First-principles data

| compound | system | functional | remark | result |
|---|---|---|---|---|
| unsupported 7-cation-layer ZrO2 (110) slab cleaved from the tetragonal P42/nmc phase | indices in the a, b, c = 3.6, 3.6, 5.2 Å setting, adsorbate-free | one-shot HSE06 on r2SCAN+rVV10 orbitals and geometries | not checked against measurements; it may have no barrier to the lower form; only metastable | surface energy per unit area (mean of both faces) 1.73 J/m2; total energy relative to the bulk m-phase (P21/c) 505.3 meV per cation |
| a free-standing (101) film of 8 cation layers cut from polar orthorhombic (Pca21) Hf0.5Zr0.5O2 | polar axis c, Hf and Zr in alternate planes, with 1 × (Cl⁻ added on the positive face and H⁺ added on the negative face) per 37 Å² cell | PBEsol on r2SCAN+rVV10 geometries | not checked against measurements | surface energy per unit area (mean of both faces, relative to the crystal and free HCl at 0 K) 1.10 J/m2; E − E_ref (ref.: bulk monoclinic P21/c with isolated HCl at 0 K) 372.4 meV per cation; parent-crystal ΔE vs. bulk monoclinic (P21/c) 55.2 meV per cation; formation energy per pair of surface charges from the clean film and HCl (negative when energetically favoured) -3.341 eV |
| a free-standing (100) film of 8 cation layers cut from tetragonal (P42/nmc) HfO2 | indexed on a 3.6 × 3.6 × 5.2 Å cell, with 1 × (O added as a peroxide) on each face per 37 Å² cell | r2SCAN on r2SCAN+rVV10 geometries | not checked against measurements; it may have no barrier to the lower form; only metastable | surface energy per unit area (mean of both faces, relative to the crystal and free O2 at 0 K) 1.74 J/m2; E − E_ref (ref.: bulk monoclinic P21/c with isolated O2 at 0 K) 647.4 meV per cation; absolute vacuum-level difference between the two surfaces 0.00 eV |